Simulation summary

the reaction Rh(cyclo[C(CHCH3)CHCHCHCH])(cod)* → Rh(cod)* + cyclo[C(CHCH3)CHCHCHCH]* on Rh(111), cod: 1,5-cyclooctadiene | harmonic transition-state theory on rev-vdW-DF2 (remark: this method missed its lab check on barriers; an adsorbate's ring lies on the surface, and has nearly left its metal) | log10 of the forward rate constant in s⁻¹ (200 °C): 12.8 | log10 of the forward rate constant in s⁻¹ (300 °C): 12.9 | log10 of the forward rate constant in s⁻¹ (400 °C): 12.9
*CH3CH2I → *CH2CH2I + *H on N(CH3)2*-precovered Mo(110), 4.5 N(CH3)2* nm⁻², surface cell area 1.12 nm² | harmonic transition-state theory on rev-vdW-DF2 (remark: this method missed its lab check on clean surfaces' barriers; the program warned about an electronic state; the layer rearranges into a higher form than its reference, and a lower one may exist; a lower path, on which other bonds change too, may exist; may be too fast, as any rise to the separated fragments isn't counted; a reactant or product has no intact minimum) | log10 of the forward rate constant in s⁻¹ (200 °C): 2.7 | log10 of the forward rate constant in s⁻¹ (300 °C): 4.4 | log10 of the forward rate constant in s⁻¹ (400 °C): 5.6
CH3C(CH)O* → CH3CCH* + O* on the Al-terminated NiAl(100) surface | harmonic transition-state theory on optB88-vdW//rev-vdW-DF2 (remark: the same calculation in rev-vdW-DF2 missed its lab check on barriers; the surface itself rearranges) | log10 of the forward rate constant in s⁻¹ (200 °C): 8.1 | log10 of the forward rate constant in s⁻¹ (300 °C): 8.8 | log10 of the forward rate constant in s⁻¹ (400 °C): 9.3 | log10 of the backward rate constant in s⁻¹ (300 °C, per site at unit coverages): 0.4
reaction Zr(cyclo[CCHCHCHCH])CpCl2* → ZrCpCl2* + cyclo[CCHCHCHCH]* on Al-terminated D023-ZrAl3(110) | harmonic transition-state theory on r²SCAN+rVV10//rev-vdW-DF2 (remark: the same calculation in rev-vdW-DF2 missed its lab check on barriers) | log10 of the forward rate constant in s⁻¹ (200 °C): 8.4 | log10 of the forward rate constant in s⁻¹ (300 °C): 9.2 | log10 of the forward rate constant in s⁻¹ (400 °C): 9.7 | log10 of the backward rate constant in s⁻¹ (300 °C, per site at unit coverages): 8.3
reaction Ir(EtCp)(CO)2* → Ir(EtCp)(CO)* + CO* on Ir(111) precovered with 7.4 O per nm², surface cell area 1.61 nm² | harmonic transition-state theory on r²SCAN+rVV10//rev-vdW-DF2 (remark: the same calculation in rev-vdW-DF2 missed its lab check on clean surfaces' barriers; the saddle has no imaginary mode on a rigid slab; may be too fast, as any rise to the separated fragments isn't counted) | log10 of the forward rate constant in s⁻¹ (200 °C): 7.2 | log10 of the forward rate constant in s⁻¹ (300 °C): 8.1 | log10 of the forward rate constant in s⁻¹ (400 °C): 8.8 | log10 of the reaction probability per collision from the gas (300 °C, if the layer doesn't block it): 0.0
reaction HfHCpN* → HfHN* + (Cp)* on Hf/N-terminated HfN(100) | harmonic transition-state theory on optB88-vdW//rev-vdW-DF2 (remark: the same calculation in rev-vdW-DF2 missed its lab check on barriers; DFT didn't follow the whole path) | log10 of the forward rate constant in s⁻¹ (200 °C): -2.4 | log10 of the forward rate constant in s⁻¹ (300 °C): 0.3 | log10 of the forward rate constant in s⁻¹ (400 °C): 2.2 | log10 of the backward rate constant in s⁻¹ (300 °C, per site at unit coverages): 6.3
C2H4* → 2 CH2* on Co/Si-terminated CoSi2(110) | harmonic transition-state theory on rev-vdW-DF2 (remark: this method missed its lab check on barriers) | log10 of the forward rate constant in s⁻¹ (200 °C): 0.1 | log10 of the forward rate constant in s⁻¹ (300 °C): 2.4 | log10 of the forward rate constant in s⁻¹ (400 °C): 4.0 | log10 of the backward rate constant in s⁻¹ (300 °C, per site at unit coverages): 0.3 | log10 of the reaction probability per collision from the gas (300 °C): -2.7
the reaction CH3CH2I* → CH3CHI* + H* on Ru(0001) precovered with 2.0 CH2CHCHCH2 per nm², 1.02 nm² cell | harmonic transition-state theory on optB88-vdW//rev-vdW-DF2 (remark: the same calculation in rev-vdW-DF2 missed its lab check on clean surfaces' barriers; only an estimate, as no saddle converged; further bonds break past the saddle) | log10 of the forward rate constant in s⁻¹ (200 °C): -1.1 | log10 of the forward rate constant in s⁻¹ (300 °C): 1.4 | log10 of the forward rate constant in s⁻¹ (400 °C): 3.1
SiI2CH3(ads) → SiICH3(ads) + I(ads) on HfSi(210) (Si termination, b < c < a setting) | harmonic transition-state theory on rev-vdW-DF2 (remark: this method missed its lab check on barriers) | log10 of the forward rate constant in s⁻¹ (200 °C): 12.2 | log10 of the forward rate constant in s⁻¹ (300 °C): 12.3 | log10 of the forward rate constant in s⁻¹ (400 °C): 12.4 | log10 of the backward rate constant in s⁻¹ (300 °C, per site at unit coverages): 11.3
the reaction SiI2OCH(CH3)2* → SiIOCH(CH3)2* + I* on Si/Ti-terminated Ti5Si3(0001) | harmonic transition-state theory on rev-vdW-DF2 (remark: this method missed its lab check on barriers; the program warned about an electronic state; the barrier may be far too high, as the path may not begin at the reactant's lowest pose) | log10 of the forward rate constant in s⁻¹ (200 °C): 6.4 | log10 of the forward rate constant in s⁻¹ (300 °C): 7.4 | log10 of the forward rate constant in s⁻¹ (400 °C): 8.2 | log10 of the backward rate constant in s⁻¹ (300 °C, per site at unit coverages): -4.7
CH3C(CH3)OH(a) → CH3C(CH3)O(a) + H(a) on the Pt(111) facet | harmonic transition-state theory on r²SCAN+rVV10//rev-vdW-DF2 (remark: the same calculation in rev-vdW-DF2 missed its lab check on barriers) | log10 of the forward rate constant in s⁻¹ (200 °C): 6.0 | log10 of the forward rate constant in s⁻¹ (300 °C): 7.1 | log10 of the forward rate constant in s⁻¹ (400 °C): 7.9 | log10 of the backward rate constant in s⁻¹ (300 °C, per site at unit coverages): 5.5
decomposition of adsorbed cyclo[CH(SiI)CHCHCHCH] to surface-bound cyclopentadienyl and SiI on the silicon-terminated (021) face of C49-TiSi2 (lattice constants a < c < b) | harmonic transition-state theory on rev-vdW-DF2 (remark: this method missed its lab check on barriers) | log10 of the forward rate constant in s⁻¹ (200 °C): 7.7 | log10 of the forward rate constant in s⁻¹ (300 °C): 8.8 | log10 of the forward rate constant in s⁻¹ (400 °C): 9.6 | log10 of the backward rate constant in s⁻¹ (300 °C, per site at unit coverages): 7.1
dissociation of Mo(HCl)(NH)* into Mo(NH)* and HCl* on Mo/N-terminated β-Mo2N(001) | harmonic transition-state theory on r²SCAN+rVV10//rev-vdW-DF2 (remark: the same calculation in rev-vdW-DF2 missed its lab check on barriers) | log10 of the forward rate constant in s⁻¹ (200 °C): 8.6 | log10 of the forward rate constant in s⁻¹ (300 °C): 9.3 | log10 of the forward rate constant in s⁻¹ (400 °C): 9.8
reaction Ni(dmap)2* → Ni(dmap)* + dmap* on Al-terminated Ni2Al3(10-11), dmap: 1-dimethylamino-2-propoxide | harmonic transition-state theory on rev-vdW-DF2 (remark: this method missed its lab check on barriers) | log10 of the forward rate constant in s⁻¹ (200 °C): 9.7 | log10 of the forward rate constant in s⁻¹ (300 °C): 10.3 | log10 of the forward rate constant in s⁻¹ (400 °C): 10.7 | log10 of the backward rate constant in s⁻¹ (300 °C, per site at unit coverages): 1.6 | log10 of the reaction probability per collision from the gas (300 °C): 0.0
reaction NiCp(NO)* → Ni(cyclo[CCHCHCHCH])(NO)* + H* on Si-terminated NiSi2(111) precovered with 7.8 Cl per nm², surface cell area 1.15 nm² | harmonic transition-state theory on r²SCAN+rVV10//rev-vdW-DF2 (remark: the same calculation in rev-vdW-DF2 missed its lab check on clean surfaces' barriers; an adsorbed state may be short-lived; the surface itself rearranges; the layer rearranges into a higher form than its reference, and a lower one may exist; may be too fast, as any rise to the separated fragments isn't counted) | log10 of the forward rate constant in s⁻¹ (200 °C): -11.7 | log10 of the forward rate constant in s⁻¹ (300 °C): -7.6 | log10 of the forward rate constant in s⁻¹ (400 °C): -4.7
the reaction Ti(N(CH3)2)2Cl2* → Ti(N(CH3)2)Cl2* + N(CH3)2* on Al-terminated Al3Ti(110) precovered with 8.6 Cl per nm², 1.4 nm² cell | harmonic transition-state theory on rev-vdW-DF2 (remark: this method missed its lab check on clean surfaces' barriers; the surface itself rearranges; the program warned about an electronic state; may include a further rebuilding of the surface; the layer is metastable; only an estimate, as no saddle converged; may be too fast, as any rise to the separated fragments isn't counted) | log10 of the forward rate constant in s⁻¹ (200 °C): -21.3 | log10 of the forward rate constant in s⁻¹ (300 °C): -14.9 | log10 of the forward rate constant in s⁻¹ (400 °C): -10.4 | log10 of the reaction probability per collision from the gas (300 °C, if the layer doesn't block it): -27.7
elementary step CH3CHCH3* → CH3CCH3* + H* on the Al/Cu-terminated θ-CuAl2(101) surface | harmonic transition-state theory on rev-vdW-DF2 (remark: this method missed its lab check on barriers) | log10 of the forward rate constant in s⁻¹ (200 °C): 0.5 | log10 of the forward rate constant in s⁻¹ (300 °C): 2.6 | log10 of the forward rate constant in s⁻¹ (400 °C): 4.1 | log10 of the backward rate constant in s⁻¹ (300 °C, per site at unit coverages): 7.6
AlCl4(ads) → AlCl3(ads) + Cl(ads) on Al/Cu-terminated η2-CuAl(001) in the b < c < a axis setting | harmonic transition-state theory on r²SCAN+rVV10//rev-vdW-DF2 (remark: the same calculation in rev-vdW-DF2 missed its lab check on barriers) | log10 of the forward rate constant in s⁻¹ (200 °C): 12.1 | log10 of the forward rate constant in s⁻¹ (300 °C): 12.2 | log10 of the forward rate constant in s⁻¹ (400 °C): 12.3 | log10 of the backward rate constant in s⁻¹ (300 °C, per site at unit coverages): 8.4
SiH3Cl* dissociation to SiH3* and Cl* on the Ni/Si-terminated NiSi(111) surface at a preadsorbed CO coverage of 8.6 nm⁻², surface cell area 1.16 nm² | harmonic transition-state theory on rev-vdW-DF2 (remark: this method missed its lab check on clean surfaces' barriers; the surface itself rearranges; the barrier may be too high, as the path starts above the reactants' lowest state; the layer rearranges into a higher form than its reference, and a lower one may exist) | log10 of the forward rate constant in s⁻¹ (200 °C): -10.1 | log10 of the forward rate constant in s⁻¹ (300 °C): -6.3 | log10 of the forward rate constant in s⁻¹ (400 °C): -3.7
reaction Co(iPr-dad)2* → Co(iPr-dad)* + iPr-dad* on Co/Si-terminated CoSi(100) precovered with 2.6 CH3 per nm², 1.56 nm² cell, iPr-dad: 1,4-diisopropyl-1,4-diazabutadiene | harmonic transition-state theory on rev-vdW-DF2 (remark: this method missed its lab check on clean surfaces' barriers; the program warned about an electronic state; no saddle, and the path may rise further; may be too fast, as any rise to the separated fragments isn't counted) | log10 of the forward rate constant in s⁻¹ (200 °C): -6.8 | log10 of the forward rate constant in s⁻¹ (300 °C): -3.6 | log10 of the forward rate constant in s⁻¹ (400 °C): -1.3
reaction TaCp(NH)(CO)2* → TaCp(CO)2* + NH* on N-terminated ε-TaN(10-11) | harmonic transition-state theory on RPBE//rev-vdW-DF2 (remark: the barrier may be far too high, as the path may not begin at the reactant's lowest pose; only an estimate, as no saddle converged) | log10 of the forward rate constant in s⁻¹ (200 °C): 5.6 | log10 of the forward rate constant in s⁻¹ (300 °C): 6.9 | log10 of the forward rate constant in s⁻¹ (400 °C): 7.9
elementary step MoO2Cl2* → MoO2Cl* + Cl* on the Si termination of tetragonal MoSi2(112) at 7.3 nm⁻² H precoverage, surface cell area 1.24 nm² | harmonic transition-state theory on r²SCAN+rVV10//rev-vdW-DF2 (remark: the same calculation in rev-vdW-DF2 missed its lab check on clean surfaces' barriers; the surface itself rearranges; the layer rearranges into a higher form than its reference, and a lower one may exist; an adsorbed state may be short-lived; it may split as it lands; may be too fast, as any rise to the separated fragments isn't counted) | log10 of the forward rate constant in s⁻¹ (200 °C): 10.3 | log10 of the forward rate constant in s⁻¹ (300 °C): 10.7 | log10 of the forward rate constant in s⁻¹ (400 °C): 11.0